Formula  Symmetry  Theory  Transverse wave speed cT in a polycrystalline solid [km/s]  Debye temperature (elastic) [K]
Ni₉CdIn₂  P3̄m1  GGA-PBEsol  2.704  389.2
Ir2Rh2Cu  Cm  GGA-PBEsol  3.081  430.9
RbCdYBrCl5  P1  GGA-PBEsol  1.319  137.6
Zr₄CuPd₃Al₄  P2/m  EAM (force field)  2.329  299.9
CsKPdI₄  Pmmm  GGA-PBEsol  1.068  99.65
ordered Mn₂FeSi₂.₅Ge₀.₅  Imm2  SevenNet-0 (machine-learned potential)  2.993  418.4
Mg₃Hg₃Se₂S₄  Cm  GGA-PBEsol  1.700  195.0
GaTaO4  Cmmm  GGA-PBEsol  3.546  532.0